Task: estimate the HSE result for As1 Bi1 Ni1 in P2_1/c.
Answer: computed energy gap including spin-orbit interaction 0.00 eV

Q: What does r²SCAN give for As1 K2 Pd3 in R-3m?
A: The interband part of Im ε(ω) at a photon energy of 3 eV is 9.8 and the interband part of Im ε(ω) at a photon energy of 5 eV is 4.2.

Task: estimate the r²SCAN result for Hf1 Na2 O11 Si4 in C2/c.
Answer: effective mass of electrons at an angle of 7° to [101] 0.49 m0, electron effective mass m_e* along the b direction 0.54 m0 and effective mass of electrons at an angle of 21° to [10−1] 0.56 m0

Task: estimate the HSE result for Ba1 Cu1 F8 Pd2 in P-1.
Answer: largest absolute integrated magnetization in any Cu atomic sphere 0.82 μ_B

Task: estimate the r²SCAN result for Mg2Pt3O8 in C2/m.
Answer: formation energy per atom -1.34 eV per atom

Q: What does r2SCAN+rVV10 give for Ba1 Br6 In2 Sn1 in R3?
A: The energy spacing of the two uppermost valence bands is 0.05 eV.

Q: What does r²SCAN give for jarlite-type Na2Sr7Al6F34?
A: The formation energy per atom is -3.99 eV per atom.

Task: estimate the r²SCAN result for Al1 Au4 in P2_13.
Answer: Au 5d projected DOS at the Fermi level (states/eV per Au atom) 0.082 and Al 3p projected DOS at the Fermi level (states/eV per Al atom) 0.39

Q: What does r2SCAN+rVV10 give for C10H15ClN4OSZn in P-1?
A: The convex hull distance ΔE_hull is 229 meV/atom, the cohesive energy of the solid is 4.44 eV per atom and the mass density is 1.77 g/cm^3.

Q: What does r²SCAN give for Pt3 Rh4 V1 in I4/mmm?
A: The Re(ε) at 633 nm is -27 and the imaginary dielectric function ε_2(633 nm) is 38.

Task: estimate the r²SCAN result for Ca1 Cu2 Ga1 Zn1 in Imm2.
Answer: DOS at the Fermi level 0.42 per eV per atom

Task: estimate the r²SCAN result for corundum-type Rh2O3.
Answer: Rh 4d electron count per atom (filled states) 7.3, Rh 4d-band center vs. VBM (occupied states) -2.68 eV, O 2p electron count per atom (filled states) 4.8 and O 2p-band center vs. VBM (occupied states) -5.31 eV

Task: estimate the r2SCAN+rVV10 result for C12H8Cl2CoN4 in Fdd2.
Answer: saturation magnetization 0.11 T

Task: estimate the r²SCAN result for Cr5 Mo4 in I4/mmm.
Answer: shortest Cr–Cr bond length 2.62 angstrom and minimum molybdenum–chromium bond distance d_min 2.62 angstrom

Q: What does r²SCAN give for Ce1 Rh2 in Fd-3m?
A: The abs. cross section per particle volume (small sphere in water, 400–700 nm) is 12 μm²/μm³ and the abs. cross section per particle volume (small sphere in water, 700–1350 nm) is 2.7 μm²/μm³.

Q: What does r²SCAN give for C2 Ga2 Hf1 Nb3 in P3m1?
A: The Hf 5d electron count per atom (filled states) is 3.0, the hafnium 5d band centre (filled states only, Fermi level at zero) is -3.31 eV, the Nb 4d electron count per atom (filled states) is 4.1, the niobium 4d band centre (filled states only, Fermi level at zero) is -3.21 eV, the Ga 4s electron count per atom (filled states) is 1.1 and the gallium 4s band centre (filled states only, Fermi level at zero) is -6.42 eV.